Computed values

Calculations on ZnMg3CdO5 (Cm, monoclinic) with DFT (PBE) (remark: doubtful) yield a mh* (harmonic average over directions) of 2.103 m0.
Calculations on ordered GaSe0.25S0.75 (Cm, monoclinic) with PBEsol+D3(BJ) yield a mh* (harmonic average over directions) of 0.372 m0.
Calculations on MgCdZn2O4 (Amm2) with DFT-LDA yield a mh* (harmonic average over directions) of 0.478 m0.
Calculations on CdMg2ZnS3Se (Cm) with r2SCAN+rVV10 yield a mh* (harmonic average over directions) of 0.547 m0 and a formation energy referenced to the R3m phases of CdZn3S3Se and CdMg3S3Se of 6.293 meV atom⁻¹.